DFT results

Neutral Cu at an interstitial site in phenacite-type Ge3N4 (28-atom simulation cell, N-rich chemical potentials) was studied in SevenNet-l3i5+D3(BJ) (machine-learned potential), where its formation enthalpy equals 2.10 eV.

4H-SiC (P63mc, No. 186) was studied in PBE, where its theoretical widest band gap in the vicinity of the Fermi level equals 2.226 eV and its theoretical gap between the highest occupied and lowest unoccupied levels equals 2.226 eV. In experiments on SiC (P63mc), the band gap is 3.2 eV (4H, indirect).

Within HSE06@PBE, a 2D slab of rhombohedral In2TeSe (R3m, No. 160) (1-layer) is found to have a theoretical direct gap Eg,dir of 1.786 eV.

Within WC, the (110) tetragonal HfTi2N3 surface (I4/mmm, No. 139) (d_slab = 4.3 Å) is found to have an E_vac − EF of 2.10 eV.